{"formula": "IrSbTe(100)", "sg": "Pca2_1, orthorhombic", "case": "6.4 Å thick film", "xc": "r2SCAN", "remark": "doubtful: it includes the strain energy of another functional's geometry", "E_surf [J/m2]": 1.00}
{"formula": "BaAu2PbO4(010)", "sg": "C2/m, monoclinic", "case": "7.6 Å thick film", "xc": "PW91", "remark": "doubtful: it includes the strain energy of another functional's geometry", "E_surf [J/m2]": 0.43}